DFT results

formula & symmetry & system & theory & remark & ionization potential [eV] & lab value \\
\hline
GaAs & - & film with its surfaces parallel to the (10$\bar{1}$0) planes, slab thickness of about 10 Å & LDA & - & 5.13 & - \\
GaB3N3As & Cm & sheet, 1 layer & r²SCAN & doubtful & 3.36 & - \\
(010) GaAl$_2$Sb$_3$ surface & Imm2, #44 & 19.6 Å thick film & PBEsol & - & 4.71 & - \\
α-quartz GeO2 & P3221 & (0001) surface, 7.6 Å film & HSE06@PBE & - & 9.61 & - \\
Sb$_2$Te$_3$ & R$\bar{3}$m, #166 & 2D sheet, 3-layer slab & HSE06 & - & 4.70 & - \\
HfZr$_2$Se$_6$ & - & Se-site S (S$_\text{Se}$) in a sheet, sublattice concentration 1/24 & PBEsol & - & 5.53 & - \\
ZnSe & - & film with its surfaces parallel to the (110) planes, t ≈ 8 Å, outermost Se atoms replaced with O & revPBE & - & 5.28 & - \\
(11$\bar{2}$0) CsLuS$_2$ surface & R$\bar{3}$m, #166 & 8.1 Å thick film & r²SCAN & - & 4.41 & - \\
BN & P$\bar{6}$m2, #187 & 2D sheet, 3-layer slab & revPBE & - & 5.67 & - \\
(101) beta-BaZn$_2$As$_2$ surface & I4/mmm, #139 & 11.7 Å thick film & PBE & - & 4.27 & - \\
(100) InI surface & Cmcm, #63 & 4.7 Å thick film & PBE0@PBE & - & 6.14 & - \\
Bi$_2$Sb$_2$STe$_5$ & Pm, #6 & 2D sheet, 3-layer slab & LDA & doubtful & 5.45 & - \\
(001) LuAgSe$_2$ surface & P2$_1$2$_1$2$_1$, #19 & 20.1 Å thick film & HSE06@PBE & - & 6.37 & - \\
(0001) β-Ge$_3$N$_4$ surface & P6$_3$/m, #176 & 6.2 Å thick film & PBE+D3 & - & 6.18 & - \\
(001) MgZnO$_2$ surface & I4$_1$/amd, #141 & 10.6 Å thick film & LDA & - & 4.87 & - \\
SnPbSSe & - & 2D sheet & PBEsol & - & 4.20 & - \\
ZrO2 & P42/nmc & (101) surface, 8.8 Å film & PBE & - & 6.76 & - \\
zinc-blende AlAs & F-43m & (110) surface, 14.2 Å film & LDA & - & 5.51 & AlAs (F-43m): ionisation energy = 6 eV \\
CdBiS2Br & C2/m & (100) surface, 19.9 Å film & HSE06@PBE & - & 5.63 & - \\
NiPtO4 & P2/m & sheet, 2 layers & PBE & - & 7.33 & - \\
Bi2TeSSe & - & two-dimensional (2D) nanosheet & PBE & - & 5.95 & - \\
(11$\bar{2}$0) Ge$_5$SSe$_2$Te$_2$ surface & R3m, #160 & 6.0 Å thick film & PBEsol & - & 4.84 & - \\
(010) HfSiO$_4$ surface & Cmmm, #65 & 13.1 Å thick film & MS2 & - & 7.38 & - \\
K2NaCl3 & P-3m1 & (11-20) surface, 4.3 Å film & PBE & - & 6.14 & - \\
(11$\bar{2}$0) In$_2$AlP$_3$ surface & P3m1, #156 & 6.1 Å thick film & HSE06@PBE & - & 5.83 & - \\
(100) SnGeSiN$_4$ surface & P2$_1$/m, #11 & 14.2 Å thick film & HSE06+D3(BJ) & - & 5.06 & - \\
(0001) beta-Si$_3$N$_4$ surface & - & 4.4 Å thick film & PBE & - & 5.84 & - \\
(010) GaAlN$_2$ surface & Pmc2$_1$, #26 & 10.9 Å thick film & PBE0@PBE & - & 7.08 & - \\
(11$\bar{2}$0) GaAl$_2$As$_3$ surface & P3m1, #156 & 6.0 Å thick film & HSE06@PBE & - & 5.63 & - \\
(100) β-Ga$_2$O$_3$ surface & C2/m, #12 & 11.9 Å thick film & HSE06@PBE & - & 8.39 & - \\
(100) monoclinic AlNbO$_4$ surface & C2/m, #12 & 17.5 Å thick film & r2SCAN+SOC & - & 7.95 & - \\
Si$_6$As$_5$P & - & 2D sheet & PBEsol & doubtful & 5.40 & - \\